First-principles data

thermal ALD of TiAl on Al-terminated γ-TiAl(110) from Ti(CH3CH(CH3)O)4, then Al(N(CH3)2)3, then H2, doses: 10 Pa for 2 s then 100 Pa for 10 s then 100 Pa for 10 s, with 5 s purges
functional: a mean-field microkinetic model on RPBE//rev-vdW-DF2 (worse than guessing on published processes)
remark: this model missed its lab check; the model has no sink for the precursor's carbon, so any that stays limits growth; saturation is unsure, as dense layers rebuild the surface; no growth of TiAl, with solid TiC favoured; that may be false, as this functional puts deposition too far uphill; not yet steady
net Al gain per ALD cycle at a substrate temperature of 200 °C: 0.020 atoms/nm²
net Ti gain per ALD cycle at a substrate temperature of 200 °C: 0.00 atoms/nm²
net Al gain per ALD cycle at a substrate temperature of 400 °C: 0.028 atoms/nm²
net Ti gain per ALD cycle at a substrate temperature of 400 °C: 0.00 atoms/nm²

thermal ALD of IrAl on Al/Ir-terminated IrAl(110) from Ir(acac)3, then AlH3(N(CH3)3), doses: 10 Pa for 2 s then 100 Pa for 10 s, with 5 s purges, acac: acetylacetonate
functional: a mean-field microkinetic model on r²SCAN+rVV10//rev-vdW-DF2 (worse than guessing on published processes)
remark: this model missed its lab check; the model has no sink for the precursor's carbon, so any that stays limits growth; no growth of IrAl, with solid Al2O3 favoured; that may be false, as this functional puts deposition too far uphill
net Al gain per ALD cycle at a substrate temperature of 100 °C: 0.00 atoms/nm²
net Ir gain per ALD cycle at a substrate temperature of 100 °C: 0.00 atoms/nm²

thermal ALD, film: Al3Ti, starting surface: Al3Ti(110), Al-terminated, pulse sequence: Ti(CH3)Cl3, Al(CH3)3, doses: 10 Pa for 2 s then 100 Pa for 10 s, with 5 s purges
functional: a mean-field microkinetic model on rev-vdW-DF2 (worse than guessing on published processes)
remark: this model missed its lab check; the model has no sink for the precursor's carbon, so any that stays limits growth; saturation is unsure, as dense layers rebuild the surface; no growth of Al3Ti, with solid TiC favoured; that may be false, as this functional puts deposition too far uphill
net Al gain per ALD cycle at a substrate temperature of 100 °C: 0.00 atoms/nm²
net Ti gain per ALD cycle at a substrate temperature of 100 °C: 0.00 atoms/nm²
net Al gain per ALD cycle at a substrate temperature of 200 °C: 0.00 atoms/nm²
net Ti gain per ALD cycle at a substrate temperature of 200 °C: 0.00 atoms/nm²

thermal ALD of CoAl on Al/Co-terminated CoAl(110) from Co(CO)3(NO), then Al(C2H5)3, doses: 10 Pa for 2 s then 100 Pa for 10 s, with 5 s purges
functional: a mean-field microkinetic model on RPBE//rev-vdW-DF2 (worse than guessing on published processes)
remark: this model missed its lab check; growth from the precursor alone may be false; the model has no sink for the precursor's carbon, so any that stays limits growth; saturation is unsure, as dense layers rebuild the surface; no growth of CoAl, with solid Al2O3 favoured; that may be false, as this functional puts deposition too far uphill; not yet steady
net Al gain per ALD cycle at a substrate temperature of 300 °C: 0.00 atoms/nm²
net Co gain per ALD cycle at a substrate temperature of 300 °C: 0.14 atoms/nm²

ScBr3/purge/Al(N(CH3)2)3/purge/H2/purge sequence for thermal ALD of Al3Sc on Al/Sc-terminated Al3Sc(111), doses: 10 Pa for 2 s then 100 Pa for 10 s then 100 Pa for 10 s, with 5 s purges
functional: a mean-field microkinetic model on r²SCAN+rVV10//rev-vdW-DF2 (worse than guessing on published processes)
remark: this model missed its lab check; saturation is unsure, as dense layers rebuild the surface; no growth of Al3Sc, with solid AlN favoured; that may be false, as this functional puts deposition too far uphill
net Al gain per ALD cycle at a substrate temperature of 300 °C: 0.00 atoms/nm²
net Sc gain per ALD cycle at a substrate temperature of 300 °C: 0.00 atoms/nm²

thermal ALD of CuAl2 on Al-terminated θ-CuAl2(001) from Cu(dmap)2, then Al(CH3)3, then H2, doses: 10 Pa for 2 s then 100 Pa for 10 s then 100 Pa for 10 s, with 5 s purges, dmap: 1-dimethylamino-2-propoxide
functional: a mean-field microkinetic model on r²SCAN+rVV10//rev-vdW-DF2 (worse than guessing on published processes)
remark: this model missed its lab check; the precursor already loosens a ligand as it lands; the model has no sink for the precursor's carbon, so any that stays limits growth; saturation is unsure, as dense layers rebuild the surface; self-limited growth, off the film's composition, with solid Al2O3 favoured
net Al gain per ALD cycle at a substrate temperature of 100 °C: 0.10 atoms/nm²
net Cu gain per ALD cycle at a substrate temperature of 100 °C: 2.1 atoms/nm²

thermal ALD of Al3Ta on Al-terminated Al3Ta(110) from Ta((CH3)3CN)(N(CH3)2)3, then AlCl3, then H2, doses: 10 Pa for 2 s then 100 Pa for 10 s then 100 Pa for 10 s, with 5 s purges
functional: a mean-field microkinetic model on optB88-vdW//rev-vdW-DF2 (worse than guessing on published processes)
remark: this model missed its lab check; growth from the precursor alone may be false; the model has no sink for the precursor's carbon, so any that stays limits growth; some by-products' volatility is assumed; saturation is unsure, as dense layers rebuild the surface; unlimited, CVD-like growth from an endless supply of gas, off the film's composition, with solid TaC favoured; the precursor alone deposits more if its residues can form a compound; not yet steady
net Al gain per ALD cycle at a substrate temperature of 400 °C: 0.00 atoms/nm²
net Ta gain per ALD cycle at a substrate temperature of 400 °C: 0.41 atoms/nm²

thermal atomic layer deposition of RhAl from sequential pulses of Rh(acac)3 and Al(C2H5)3 on the Al/Rh-terminated RhAl(110) surface, doses: 10 Pa for 2 s then 100 Pa for 10 s, with 5 s purges, acac: acetylacetonate
functional: a mean-field microkinetic model on optB88-vdW//rev-vdW-DF2 (worse than guessing on published processes)
remark: this model missed its lab check; the model has no sink for the precursor's carbon, so any that stays limits growth; no growth of RhAl, with solid Al2O3 favoured; that may be false, as this functional puts deposition too far uphill
net Al gain per ALD cycle at a substrate temperature of 200 °C: 0.00 atoms/nm²
net Rh gain per ALD cycle at a substrate temperature of 200 °C: 0.00 atoms/nm²
net Al gain per ALD cycle at a substrate temperature of 300 °C: 0.00 atoms/nm²
net Rh gain per ALD cycle at a substrate temperature of 300 °C: 0.00 atoms/nm²